DFT results

r2SCAN+rVV10 predicts that Sn_6 on β-Si<sub>3</sub>N<sub>4</sub>(10-10) (4.5 NH<sub>2</sub> nm⁻² and 4.5 NH nm⁻²) (lowest heaped or upright form) has a minimum Sn–Sn distance within the cluster of 2.87 Å, a minimum distance to surface N atoms of 2.33 Å, a total Bader charge of the cluster of -0.04 e, a net spin magnetisation of the cluster by Hirshfeld partitioning of 0.0 μ_B and an adhesion energy from a single-point free-cluster reference at the supported geometry (positive if bound) of 1.44 eV.